First-principles data

Q: What does r²SCAN give for the (010) facet of Ca₃Si₈P₁₄ (space group P2₁/c) (Ca termination above P, from the bulk band edges)?
A: The ionization potential is 4.0 eV.

Q: What does r2SCAN on a learned potential's paths give for interstitial Cu (Cuᵢ) diffusion in famatinite-type Cu₃AsSe₄ (path: the easiest that leads in all three directions)?
A: The migration barrier in all three directions is 0.21 eV.

Task: estimate the r²SCAN result for the H–P complex (Hᵢ–P_N) in GaN (gallium(III) nitride).
Answer: metastable transition level above valence band (0/-1) 1.55 eV

Q: What does RPA+ on r2SCAN's orbitals give for migration of the Ga_Si–V_Si pair in 3C-silicon carbide (2- charge state, unpaired electrons: 3) (remark: The lowest form has the vacancy as far from the guest as the definition allows, so they may repel, and be kept together only by the definition; If the spin changes on the way, to 1 unpaired electrons, the barrier in r2SCAN could be as low as 3.69 eV; If the spin changes on the way, to 1 unpaired electrons, the barrier in HSE06 could be as low as 3.60 eV; r2SCAN's gap at that k-point is only 0.17 eV in one structure, and the RPA is unsure at small gaps; The program warned of lost_moment; this method missed its lab check)?
A: The migration barrier (in all three dimensions) is 3.84 eV.